Within r²SCAN, HgIn2Se2 (P-6m2, #187) is found to have an optical dielectric constant calculated with r2SCAN of 7.36.
BeRh2O4 (Fd-3m, #227) was studied in r²SCAN, where its optical dielectric constant calculated with r2SCAN equals 6.98.
barium squarate (C2/m, #12) was studied in r²SCAN, where its optical dielectric constant calculated with r2SCAN equals 3.06.
Rb2LiScCl6 (Fm-3m, #225) was studied in r²SCAN, where its optical dielectric constant calculated with r2SCAN equals 2.88.
Within r²SCAN, rock-salt BaS (Fm-3m) is found to have an optical dielectric constant calculated with r2SCAN of 4.41. As measured, it has an electronic permittivity of 4.5 (rock-salt).
Within r²SCAN, KBiTeS (R3m, #160) is found to have an optical dielectric constant calculated with r2SCAN of 8.77.
Within r²SCAN, Mg2GeO4 (Fd-3m) is found to have an optical dielectric constant calculated with r2SCAN of 3.17.
Ca2HgAsP (Cmc21) was studied in r²SCAN, where its optical dielectric constant calculated with r2SCAN equals 10.32.
Within r²SCAN, CdGaAlTe4 (I-4) is found to have an optical dielectric constant calculated with r2SCAN of 8.00.
Within r²SCAN, KSbTe2 (R-3m, #166) is found to have an optical dielectric constant calculated with r2SCAN of 11.83.
B1 lithium hydride was studied in r²SCAN, where its optical dielectric constant calculated with r2SCAN equals 3.89. Measurements on it find an electronic permittivity of 3.6 (table mostly at 300 K).
tetragonal zircon BiVO4 (I41/amd) was studied in r²SCAN, where its optical dielectric constant calculated with r2SCAN equals 5.34.